DFT results

When Mg2PCl (P-6m2) is calculated with PET-OMat-S (machine-learned potential), the volume is 22.9 Å³/atom. When Pd2PtFe (Fm-3m) is calculated with BLYP, the volume is 16.0 Å³/atom. When ZnMgSe2 (P3m1) is calculated with DFT (r2SCAN), the volume is 24.5 Å³/atom. When HfTa4C5 (R-3m) is calculated with PET-OMat-S (machine-learned potential), the volume is 11.5 Å³/atom. When PtSnSe4 (P-3m1) (-1% biaxial strain in the (0001) plane) is calculated with rVV10, the volume is 24.1 Å³/atom. We ran DFT (PBE) on Ni2MnMo (P4/mmm) (remark: not the ground state) and found that its volume is 12.7 Å³/atom. We ran PET-OMAD-S (machine-learned potential) on Zn5S2Se3 (I-4m2) and found that its volume is 21.1 Å³/atom. We ran Stillinger-Weber (force field) on ZnHgCdTe3 (P3m1) and found that its volume is 31.9 Å³/atom. We ran r2SCAN+D3(BJ)-ATM on MoWSe4 (Pmmn) (-4.5% uniaxial strain along [001]) and found that its volume is 20.2 Å³/atom. When MnBr2 (C2/m) (at 1 GPa) is calculated with rev-vdW-DF2, the volume is 25.1 Å³/atom. When Zn3S2Se (P3m1) (+2.4% biaxial strain in the (11-20) plane) is calculated with PET-MAD-S 1.6 (machine-learned potential), the volume is 21.3 Å³/atom. When NiPd2PtSi4 (Pm) (+1% uniaxial strain along [100]) is calculated with MACE-MPA-0 (machine-learned potential), the volume is 14.3 Å³/atom.